Calculated properties

1. trigonal Zn5CdS5Se (P3m1): PBEsol+D3 electron effective mass m* 0.15 m₀
2. GeSe2O8 (C2/m): PBEsol+D3(BJ) electron effective mass m* 0.55 m₀
3. tetragonal Rb2SeCl4I2 (I4/m): DFT-r2SCAN electron effective mass m* 0.44 m₀
4. tetragonal PbSiS4 (I-4): GLLB-SC electron effective mass m* 0.82 m₀
5. trigonal SrCa2O3 (strontium calcium oxide) (P-3m1): v2-sregTM electron effective mass m* 0.54 m₀
6. tetragonal In4AlN5 (indium aluminum nitride) (I-4m2): DFT-r2SCAN electron effective mass m* 0.06 m₀
7. rhombohedral CrAlH6 (chromium aluminum hydride) (R-3): PBEsol+U electron effective mass m* 0.68 m₀
8. Sr2NF (R-3m): mBJ electron effective mass m* 0.72 m₀
9. ScGaAl2N4 (Cm): DFT-PBEsol electron effective mass m* 0.29 m₀
10. K2CaGe2S4 (C2/m): DFT-PBEsol electron effective mass m* 0.36 m₀
11. monoclinic SnPt3S8 (tin platinum sulfide) (C2/m): r2SCAN+D3(BJ)-ATM electron effective mass m* 0.45 m₀
12. rhombohedral Zn4HgS3Se2 (R3m): DFT-r2SCAN electron effective mass m* 0.13 m₀